1. (0001)-oriented wurtzite Al0.67Sc0.33N between shorted (111)-oriented platinum electrodes, 8 cation planes thick, ordered alloy with zigzag chains of the rarer cation, fcc Pt strained to fit the film, abrupt single-domain model, polarized from bottom to top, with one N vacancy in the layer of cation plane 3 from the bottom, one per 55 Å², neutral cell: PBEsol with a finer k-mesh on r2SCAN+rVV10 geometries (remark: not checked against measurements) formation energy of a vacancy with respect to N2 at 0 K, without correction 3.52 eV
2. metal-ferroelectric-metal stack of (111)-oriented Pca2_1 Hf0.5Zr0.5O2 and Pt(111) electrodes at zero bias, 6 cation planes thick, ordered alloy, fcc Pt strained to fit the film, abrupt single-domain model, polarization counted from cubic fluorite, polarized from bottom to top, with one O vacancy just under cation plane 3 from the bottom (by its place in the cubic fluorite), on a site that is threefold in the bulk, one per 45 Å², neutral cell: LDA on r2SCAN+rVV10 geometries (remark: not checked against measurements; an electrode reconstructed; includes a local reversal of the film's polarization; the defect may be spread over several sites; includes a change in the film far from the defect; includes a slide or shear of the stack; includes the electrode's rearranging) formation energy of a vacancy with respect to O2 at 0 K, without correction 4.12 eV